Simulation summary

(100) face of copper with one hafnium atom incorporated substitutionally in its first atomic layer; rev-vdW-DF2 (remark: this method missed its lab check on pure metals); substitution energy E_sub (Hf on the Cu site, elemental solid reference states): 0.42 eV; E_seg (vs. equivalent site 5.4 Å deep, negative when this site is preferred): 0.29 eV
zinc-blende InP (F-43m, cubic), point defect F_P, charge +2, F relaxed off the site, no free-carrier scattering; HSE06 (partly with r²SCAN force constants) + T-matrix and Boltzmann transport (remark: the same calculation in r2SCAN missed its lab check on dopants that give free carriers; the defect's scattering is probably a little low; rough, as it's largely extrapolated to long waves; rough, as a distortion around the defect is nearly unstable); lattice thermal conductivity at 300 K for a defect concentration of 1 × 10²¹ cm⁻³: 5.48 W/(m K)
gas-phase dissociative electron attachment e⁻ + InMe(NMe2)2 → In(NMe2)2 + CH3⁻; ωB97M-V//ωB97X-D3(BJ) (remark: not checked against measurements); thermochemical threshold at 0 K: 2.68 eV
substitutional Ti on an In site with added H near the amorphous Al2O3/amorphous In3GaZn2O8 interface, 2.3 Å into the amorphous In3GaZn2O8 from interface 1; r2SCAN (remark: one site in one model; not checked against measurements); binding energy of H relative to a free H atom (positive if bound), Fermi level at the VBM of amorphous In3GaZn2O8: 4.43 eV; H binding energy with EF at midgap of a-In3GaZn2O8 (free-atom reference, positive = bound): 3.83 eV; detachment energy of hydrogen as a free atom when the Fermi level lies at the conduction band edge of amorphous In3GaZn2O8: 3.24 eV
wurtzite ZnO (P63mc, hexagonal), F_O–Vac_Zn, charge 0, spin 1/2, about C1 symmetry, nucleus: O with 3 Zn at 1.89 Å, 3.53 Å from the atom with the most spin; r²SCAN on HSE06 geometries (remark: in a test radical the isotropic part was over 25% off the all-electron value); a_iso(¹⁷O): -10.2 MHz; anisotropic ¹⁷O hyperfine coupling constant b (A∥ = a + 2b): -11.6 MHz
monoclinic HfO2, point defect Ni_Hf, charge +1, spin 1/2, about C1 symmetry, nucleus: O with 1 Ni at 1.95 Å and 2 Hf at 2.37 to 2.40 Å, with the most spin; HSE06 (remark: a lower, rearranged state exists; the ground state is unsure); a_iso(¹⁷O): -58.1 MHz; anisotropic ¹⁷O hyperfine coupling constant b (A∥ = a + 2b): -131 MHz; e²qQ/h for ¹⁷O: -13.2 MHz; EFG asymmetry parameter η: 0.78; atomic spin population (Voronoi partitioning): 0.921 electrons; l = 0 projected spin population in the atom's PAW sphere: 0.014 electrons
gas-phase dissociation Rh(C5Me5)(CO)2 → Rh(CO)2 + C5Me5; r²SCAN-D4//ωB97X-D3(BJ) (remark: not checked against measurements); bond dissociation energy at 0 K: 3.63 eV
the gas-phase ion-pair formation e⁻ + RhMe → Rh⁺ + CH3⁻ + e⁻; B2GP-PLYP-D3(BJ)//ωB97X-D3(BJ) (remark: not checked against measurements; a ground state's spin is unsure; an atom's spin-orbit lowering may be too small); thermochemical threshold at 0 K: 9.77 eV
alpha-Si3N4 (P31c, trigonal), point defect Zr_Si, on the 6c site with 4 N neighbours at a mean 1.74 Å; HSE06; nearest-neighbour distance dNN of Zr (neighbour: N), charge -4: 2.09 angstrom; displacement of Zr from the lattice site in charge state -4: 0.55 angstrom
gas-phase reaction CoCp(CO)(PEt3) → CoCp(PEt3) + CO; r²SCAN-D4//PBE0-D3(BJ) (remark: this method missed its lab check; the functionals disagree widely); bond-breaking enthalpy at 298 K: 211.5 kJ mol⁻¹
Si(100)-(2×1) slab fully F-capped at the dimers, one F per dimer atom, etch step (*Si)2SiF2 + F2(g) → (*Si)SiF3 + *SiF (F2 breaking the Si-Si back bond; once the site has reacted with 1 F2), 1.18 nm² cell; r²SCAN+rVV10; length of the new Si-F bond in the product (shorter of two): 1.60 Å; length of the new Si-F bond in the product (longer of two): 1.65 Å
the gas-phase dissociative electron attachment e⁻ + InMe(SiMe3) → In(SiMe3)⁻ + CH3; PBE0-D3(BJ)//ωB97X-D3(BJ) (remark: not checked against measurements); thermochemical threshold at 0 K: 0.80 eV
In-Ga-Zn oxide (amorphous, 5:1:3 metal atomic ratio), O atom (bonded to 3 In and 1 Zn at 1.92 to 2.23 Å), defect-free, quenched sample 2; r2SCAN (remark: such values missed their lab check; a learned potential made the glass); ¹⁷O quadrupole coupling constant (C_Q): 0.78 MHz; EFG asymmetry parameter η: 0.84
Al3Zr (I4/mmm, tetragonal), point defect Al_i, D023 structure; PBEsol (remark: the same calculation in r2SCAN missed its lab check on diffusion in compounds); migration barrier in the basal plane: 0.71 eV; sum of defect formation energy and basal-plane migration barrier, stoichiometric crystal at 300 °C: 3.07 eV
Rh (Fm-3m, cubic), close-packed step with a triangular microfacet (type B) between (111) terraces, unreconstructed, one layer high, from the vicinal (553) surface with terraces 10.0 Å wide; RPBE on rescaled PBEsol geometries (remark: such dipoles came out smaller than the few measured ones); dipole moment per step-edge period μ_step (positive for a work function decrease): 0.187 D
InGaZnO4 with an amorphous structure, Zn atom (neighbours O at 1.95, 1.97, 2.11 and 2.14 Å; nearest metal Zn at 2.74 Å; 2.6 Å from the defect) at an O vacancy (charge +1; the missing O was bonded to 1 Ga and 2 Zn; nearest metals Zn at 1.8 Å, Zn at 2.6 Å, Ga at 3.5 Å, Zn at 3.6 Å and Zn at 3.6 Å); r2SCAN (remark: a learned potential made the glass; it may ionize in a larger cell; this form is never the stable one in HSE06); site-projected s spin magnetisation (PAW sphere): 0.018 electrons; p contribution to the atom's net spin in its projector augmented-wave (PAW) sphere: 0.023 electrons; d-orbital spin population in the atom's PAW sphere: 0.022 electrons
Si(001)-(2×1):H at an in-plane strain of −3.0%, neutral C atom on Si's site, 2.22 nm² cell; RPBE//r²SCAN+rVV10 (remark: r2SCAN+rVV10 missed its lab check); ΔE(9→6), negative when favorable: -0.03 eV
bare RuAl(110), surface Ru atom (bonded to 6 Al and 4 Ru, and to B and Cl of the adsorbate; 0.1 Å above the adsorbate-free surface's top heavy atom; one of 2 alike) beside reacted BCl3 (split into BCl2 (on Ru) and Cl (on Al and Ru)), coverage 1.00 per nm²; r²SCAN+rVV10 (remark: other products may be lower); min. Ru-Al bond distance: 2.54 angstrom; Ru-Al bond length (max): 2.67 angstrom; shortest Ru–Ru bond length: 2.93 angstrom; max. Ru-Ru bond distance: 3.07 angstrom; surface–adsorbate Ru–B bond length: 2.09 angstrom; surface–adsorbate Ru–Cl bond length: 2.57 angstrom
the aqueous cleavage of the Ga-P bond of Ga(OH)2(H2O)-PH2 (a cluster model of GaP) by HF, 2 further explicit waters, etchant at 1 mol/L, a path on which the metal first binds the new group; ωB97M-V/SMD//B3LYP-D4 (remark: this method missed its lab check; includes the metal's uptake of water; the metal may hold too few waters); E_elec(PC) rel. to isolated reactants: -71.5 kJ mol⁻¹
adsorbed AlCl on the (0001) surface of ruthenium, 1.02 nm² cell; rev-vdW-DF2 (remark: not checked against measurements); average E_ads at 1.0 adsorbates/nm², negative for exothermic adsorption: -3.06 eV; average E_ads at 7.9 adsorbates/nm², negative for exothermic adsorption: -3.42 eV; average E_ads at 8.8 adsorbates/nm², negative for exothermic adsorption: -3.27 eV
one W atom on free-standing monolayer 1H-WSe2 with a vacancy of one W and three of its Se neighbours (cut from the upper face); rev-vdW-DF2 on r²SCAN+rVV10 geometries (remark: not checked against measurements; leaving the opening costs more); through-sheet diffusion barrier from the deepest site: 1.47 eV
c(4×4)α reconstruction of clean GaAs(001), reaction PH3(g) → PH2* + H* (dissociative adsorption; PH2 goes to the Ga atom and H to the As atom) at the two atoms of one dimer (bare Ga and bare As), the dimer is the middle one of its block, 1.28 nm² cell; RPBE//r²SCAN+rVV10 (remark: r2SCAN+rVV10 missed its lab check on barriers); activation energy with respect to the adsorbed reactant: 1.33 eV; ETS relative to separated reactants: 1.07 eV; reverse activation energy: 1.06 eV
adsorbed F atom on the Si-terminated PtSi(011) surface (axes b < a < c); RPBE//rev-vdW-DF2 (remark: the same calculation in rev-vdW-DF2 missed its lab check); adsorption energy (negative values indicate binding): -5.30 eV; formation energy ΔEf with respect to gaseous HF and H2: -1.62 eV
adsorbed Sc(CH3)I2 on Al/Sc-terminated Al3Sc(111); rev-vdW-DF2; net charge of the adsorbed species by Bader analysis: -0.44 e; ΔΦ_ads at an area of 1.16 nm² per adsorbate: 0.09 eV; ω_max of the adsorbate (harmonic): 2896 cm⁻¹
CH3NH* → CH3* + NH* on Al-terminated θ-CuAl2(001); harmonic transition-state theory on optB88-vdW//rev-vdW-DF2 (remark: the same calculation in rev-vdW-DF2 missed its lab check on barriers); log₁₀ of the forward rate constant kf (s⁻¹) at 200 °C: -3.6; log₁₀ of the forward rate constant kf (s⁻¹) at 300 °C: -0.5; log₁₀ of the forward rate constant kf (s⁻¹) at 400 °C: 1.7; 300 °C reverse rate constant per site at unit coverages, log10(k/s⁻¹): -11.1
interstitial oxygen in amorphous Ga2O3, at a site where it rests at charge 0 as a peroxide ion, with O bonded to Ga at 1.93 Å, Ga at 1.96 Å, and O bonded to Ga at 2.03 Å, Ga at 2.12 Å; HSE06 (relaxed in HSE06) (remark: a learned potential made the glass; not checked against measurements, and a related check on crystals missed; one site in one model; a lower form of another sort isn't counted); effective correlation energy U_eff: -1.07 eV
adsorbed CH2CN on Al/Co-terminated CoAl(110); rev-vdW-DF2; net charge of the adsorbed species by Bader analysis: -1.29 e; ΔΦ_ads at an area of 0.91 nm² per adsorbate: -0.22 eV; ω_max of the adsorbate (harmonic): 3142 cm⁻¹
Si0.5Ge0.5(100)-(2×1), with one H on each dimer atom, O atom (bonded to 2 Si of the surface) of reacted RuO4 (split into O3Ru (on Ge and Si) and O (on Si)), coverage 0.82 per nm²; r²SCAN+rVV10 (remark: one random arrangement of the alloy; other products may be lower); length of the shortest bond from oxygen to surface silicon: 1.65 angstrom; d_max(O–Si_surf): 1.66 angstrom; Δz above the uppermost heavy atom of the adsorbate-free surface: -0.4 angstrom
gas-phase ion-pair formation e⁻ + WO2(OEt)2 → WO2(OEt)⁻ + OEt⁺ (rearranged) + e⁻; ωB97M-V//ωB97X-D3(BJ) (remark: not checked against measurements); thermochemical threshold at 0 K: 8.71 eV
sodium- and gallium-codoped wurtzite ZnO, with 4.17% and 4.17% of cation sites occupied, respectively, stress-free, one quasi-random Zn44Na2Ga2O48 cell, single domain; r²SCAN+rVV10; frozen-ion piezoelectric constant e33: -0.64 C/m²; internal-strain term of e33: 1.95 C/m²; clamped-ion elastic constant C33: 306 GPa
HfSiO4 (I41/amd), B on Si's site next to a vacancy of O, in its lowest form at each charge; r2SCAN (remark: the supercell may bias an open shell's anisotropy; not checked against measurements); lowest principal value of the force dipole tensor at defect charge q = 0 (positive when it dilates the crystal): -12.2 eV; second-largest principal component of the elastic dipole tensor for charge state 0 (positive if the defect expands the lattice): -7.8 eV; largest principal value of the elastic dipole tensor in charge state 0 (positive for lattice expansion): -3.6 eV
the gas-phase reaction SbF3 + NH3 → SbF2(NH2) + HF; ωB97M(2)//PBE0-D3(BJ) (remark: not checked against measurements); molar enthalpy of reaction, Δ_rH_m, at 298 K: 59.4 kJ mol⁻¹